Computed values

Compound & Space group & System & Functional & Remark & Result \\
\hline
SiH4 on N(CH3)2-precovered (4.0 nm⁻²) Si-terminated tetragonal WSi2(112) & - & cell cross-section 1.24 nm^2 & rev-vdW-DF2 & - & Si-H bond length within the adsorbate 1.49 Å \\
C/Ni2Al3(10-11) adlayer system with atomic C on the Al termination & - & cell cross-section 1.21 nm^2 & optB88-vdW//rev-vdW-DF2 & not checked against measurements; the surface itself rearranges; lies above a mixture of thinner and denser layers in rev-vdW-DF2 & mean formation energy per adsorbate (5.8 per nm², against CH4(g) and H2(g)) 1.72 eV; mean formation energy per adsorbate (8.3 per nm², against CH4(g) and H2(g)) 1.85 eV \\
InP & - & Ta(In) defect, total spin moment of 0 μB in the +2 charge state and 1 μB in the +1 charge state & HSE06 & - & mass-weighted displacement ΔQ between the charge states (+2/+1) 1.51 amu^½ Å; largest displacement of an atom between the charge states (+2/+1) 0.04 Å \\
interstitial O in amorphous In-Ga-Zn oxide (In:Ga:Zn = 2:3:1) & - & mean over sites & HISS + transition-state theory with r2SCAN prefactors & a learned potential made the glass; not checked against measurements; it may sooner change its charge at most sites; a lower hop is often missed & log10 of the lowest-barrier hop's rate per second (charge 0, the O-O bond passes to another pair of O, at 100 °C) -10.6; log10 of the lowest-barrier hop's rate per second (charge 0, the O-O bond passes to another pair of O, at 250 °C) -3.9; log10 of the lowest-barrier hop's rate per second (charge 0, the O-O bond passes to another pair of O, at 400 °C) -0.1 \\
N-on-O substitutional defect near the amorphous Al2O3/amorphous InGaZnO4 heterointerface & - & within non-crystalline InGaZnO4, 6.5 Å from interface no. 1 & r²SCAN & one site in one model; one charge is only metastable; the glass itself may hold the carrier; includes a wider rearrangement of the stack; a lower state of another sort isn't counted; an unsure charge correction; its depth differs with its charge; the same calculation in HSE06 missed its lab check & transition level above valence band of amorphous InGaZnO4 (+6/+5) -0.61 eV \\
Si on Ga's site with added H near the interface of amorphous SiO2 on β-Ga2O3(-201) & - & 2.5 Å into the β-Ga2O3 from interface 1 & HSE06 & one site in one model; its depth differs with its charge; not checked against measurements & binding energy (positive if bound) relative to interstitial H 5.2 Å into the β-Ga2O3 (Fermi level at the VBM of β-Ga2O3) 0.18 eV; binding energy (positive if bound) relative to interstitial H 5.2 Å into the β-Ga2O3 (Fermi level at mid-gap of β-Ga2O3) 0.18 eV; binding energy (positive if bound) relative to interstitial H 5.2 Å into the β-Ga2O3 (Fermi level at the CBM of β-Ga2O3) -0.12 eV \\
Nb & #229 & Cr solute substituting for Nb at the screw dislocation with Burgers vector 1/2⟨111⟩, b = 1/2⟨111⟩, line direction ⟨111⟩, defect spacing of 8.5 Å along the line & PBEsol & - & distance from Cr to its nearest atom (at the core) 2.64 Å; Löwdin charge of Cr (at the core) 0.34 e; distance of its best site from the core's centre 8.9 Å; excess Voronoi volume of its best site in the clean core -0.6 % \\
monoclinic ZrO2 & - & Fe(Zr) defect, within the relaxation time approximation at 300 K, 1 × 10^20 defects per cm^3, each with charge -1 and 5 unpaired electrons, no scattering by free carriers & PBEsol (partly with r2SCAN force constants) + T-matrix and Boltzmann transport & the same calculation in r2SCAN missed its lab check on dopants that give free carriers; the defect's scattering is probably a little low; leaves out scattering by the defect's spin or reorientation; the host's anharmonic force constants fit less well than usual & phonon frequency (below which 50% of the heat is carried) 2.7 THz; phonon mean free path (below which 50% of the heat is carried) 20 nm \\
organosilicate glass (SiCOH) with CH3/Si = 1/3 (Si30C10O55H30 model) & - & reaction Si-O + H2S → Si-SH + H-O of one molecule with one Si-O bond, one typical site, d(Si–O) = 1.62 Å, ∠Si–O–Si = 137°, attacked Si coordination 4 O, leaving O coordination 2 Si, molecule not yet present & r2SCAN+rVV10 & the glass is a bond-switching model & Bader charge of the attacked Si 3.27 e; Bader charge of the leaving O -1.63 e \\
Ti cluster with 2 atoms on Pt(111) & - & lowest-energy motif found, surface reactions not excluded & PBEsol & the same calculation in r2SCAN+rVV10 missed its lab check; includes a reaction with the surface & binding energy per atom against isolated adatoms (positive if bound) 0.38 eV; energy to detach one atom as an isolated adatom 0.76 eV; energy per atom relative to the bulk metal -1.92 eV; binding energy per atom against free atoms (positive if bound) 7.74 eV \\
halite-structure MgO with 4 Al and 2 vacancies on the Mg sublattice per 16 formula units & - & minimum-energy arrangement found, unstressed, SG C2/m, axes of the pseudocubic cell labeled a ≤ b ≤ c, single domain, T = 0 K, fixed strain & r2SCAN+rVV10 with PBEsol's Born charges and ε∞ & this method missed its lab check; r2SCAN+rVV10 misses the rise in permittivity seen in real (Be,Mg)O films & mean static permittivity 16.5; static permittivity along a 30.1; static permittivity along b 9.43; static permittivity along c 9.88 \\
t-HfO2 (110) slab in vacuum (P42/nmc, 6 cation layers) & - & Miller indices referred to a 3.6 × 3.6 × 5.2 Å cell, 2 NH3 adsorbed per 26 Å² surface cell on each side & HSE06 on r2SCAN+rVV10 geometries & not checked against measurements; it may have no barrier to the lower form; sensitive to the arrangement of H; only metastable; the k-mesh can miss a band edge & ionisation energy (mean of both faces) 5.48 eV; electron affinity (mean of both faces) 0.68 eV; calculated band gap (counting any surface states) 4.80 eV \\